Simulation summary

Formula  Space group  Case  Functional  Remark  Result
LiLaAg2  R-3m, rhombohedral  -  DFT-PBEsol  -  θ_D^el 209.8 K
Mg6HgO7  Immm  -  DFT-PBEsol  -  transverse sound velocity v_t of the polycrystalline aggregate 3.966 km s⁻¹; θ_D^el 606.0 K
ordered Cd0.5Hg0.25Zn0.25Se0.75S0.25  Pmm2, orthorhombic  -  MACE-MPA-0 (machine-learned potential)  -  transverse sound velocity v_t of the polycrystalline aggregate 1.633 km s⁻¹; θ_D^el 180.9 K
BaSr5SPo3Te2  Cm, monoclinic  -  PET-MAD-S 1.6 (machine-learned potential)  -  bulk elastic modulus 35 GPa
Mg2Zn3S4Se  R3m  -  DFT-HSE06  -  formation enthalpy -1.18 eV atom⁻¹
ordered Ge0.25Si0.75  Cc, monoclinic  uniaxially strained by -3% along [100]  PET-OMat-S (machine-learned potential)  -  atomic volume 18.9 A^3/atom
MoWO4  P4/mmm  -  DFT-r2SCAN  -  atomic volume 10.0 A^3/atom
ordered ZnGaSnSb2.5P0.5  C2, monoclinic  -  DFT (LDA)  -  D(E) averaged from about 0.4 eV below to about 0.4 eV above E_F 0.141 states/eV per atom
CsRbGe2F6  Pm  -  DFT-HSE06  -  frequency of the lowest Γ-point optical mode (negative values denote imaginary frequencies) 36.72 cm-1
ordered Cs0.25Na0.25K0.5I  P2/m, monoclinic  -  DFT-HSE06  without LO-TO splitting  ω_max(Γ) 122 cm-1
PdAl4Si  P4/mmm, tetragonal  -  PET-OMat-S (machine-learned potential)  -  formation enthalpy -0.32 eV atom⁻¹
V3Mn  Cmmm, orthorhombic  -  DFT-HSE06  without LO-TO splitting  ω_max(Γ) 297 cm-1
Co3Ag2Sn  C2/m, monoclinic  -  BEEF-vdW  -  calculated E_g 0.00 eV
Ga5AlPBi5  P3m1, trigonal  -  PET-OMat-S (machine-learned potential)  -  atomic volume 31.5 A^3/atom
boron monoselenide (BSe)  R-3m, rhombohedral  -  PET-OMAD-S+D3(BJ) (machine-learned potential)  without LO-TO splitting  ω_max(Γ) 1027 cm-1
ordered Nb2Si0.5Ge0.5C  P-6m2, hexagonal  -  DFT-HSE06  -  D(E) averaged from about 0.2 eV below to about 0.2 eV above E_F 0.299 states/eV per atom